Computed values

r2SCAN meta-GGA gives LiCaSb [Pnma, #62] a distance to the next valence band of 0.11 eV.